Simulation summary

CaRuN (space group P4₂/mmc, no. 131); PET-OMAD-S (machine-learned potential); volume 15.3 Å³/atom